a-SiO2 with 4.1 OH/nm², reaction O-H* + SiMe3(NC4H8) → O-SiMe3* + pyrrolidine (first ligand exchange), 1.45 nm² supercell | ωB97M-V//r²SCAN+rVV10 with a CCSD(T) cluster correction (remark: not checked against measurements; one patch of a glass that a learned potential made) | adsorption energy before reaction (negative if bound): -1.16 eV | reaction energy (from the separated reactants to the separated products): -0.98 eV | reaction energy (from the separated reactants to the adsorbed products, before desorption): -1.87 eV | desorption energy of the gaseous product: 0.89 eV
clean Si(001)-(2×1) surface, reaction BH3(g) → BH2* + H* (dissociative adsorption) at the two atoms of one dimer (bare Si and bare Si), 2.36 nm² supercell | HSE06-D3(BJ)//r²SCAN+rVV10 (remark: not checked against measurements) | adsorption energy before reaction (negative if bound): -2.14 eV | reaction energy (from the separated reactants to the product): -2.07 eV
hydroxylated α-Al2O3(0001), with 15.3 bridging OH per nm², reaction O-H* + RuCp2 → O-Ru(C5H5)* + CpH (first ligand exchange), 1.37 nm² cell | r²SCAN+rVV10 (remark: not checked against measurements) | adsorption energy before reaction (negative if bound): -0.83 eV | reaction energy (from the separated reactants to the separated products): 1.69 eV | reaction energy (from the separated reactants to the separated products, at the best site found): 1.46 eV | reaction energy (from the separated reactants to the adsorbed products, before desorption): 2.53 eV
Si0.5Ge0.5(100)-(2×1), with one H on each dimer atom, etch step (*Ge)(*GeH)(*Si)SiF + HF(g) → (*Ge)(*GeH)SiF2 + *SiH (HF breaking the Si-Si back bond), at the Si that starts bonded to F at 1.61, Si at 2.36, Ge at 2.40 and Ge at 2.46 Å, whose 2.36 Å bond breaks, 1.22 nm² cell | HSE06-D3(BJ)//r²SCAN+rVV10 (remark: not checked against measurements; one random arrangement of the alloy) | adsorption energy before reaction (negative if bound): -0.33 eV | reaction energy (from the separated reactants to the product): -0.76 eV
H-Ge(100) surface (2×1, 1 H on each dimer atom), etch step (*Ge)2(*GeH)GeF + HCl(g) → (*Ge)2GeClF + *GeH2 (HCl breaking the Ge-Ge dimer bond), cell area 1.28 nm² | rev-vdW-DF2//r²SCAN+rVV10 (remark: not checked against measurements) | adsorption energy before reaction (negative if bound): -0.33 eV | reaction energy (from the separated reactants to the product): -0.71 eV
amorphous Si3N4 with 4.3 NH2 and 4.3 NH per nm², etch step (*N)3SiF + H2O(g) → (*N)2SiF(OH) + *NH (H2O breaking the Si-N back bond), Si site with initial d(Si–F) = 1.59 Å and d(Si–N) = 1.73, 1.76, 1.78 Å, 1.16 nm² supercell | r²SCAN+rVV10 (remark: not checked against measurements; one patch of a glass that a learned potential made; one site of one small amorphous model; the surface is metastable, as it has a lower form) | adsorption energy before reaction (negative if bound): -0.64 eV
otherwise H-covered Si(001)-2×1, reaction B2H6(g) → BH3* + BH3(g) (dissociative adsorption; one BH3 stays on the C atom) at the two atoms of one dimer (bare Si and bare C), 2.36 nm² cell | r²SCAN+rVV10 (remark: not checked against measurements) | adsorption energy before reaction (negative if bound): -0.24 eV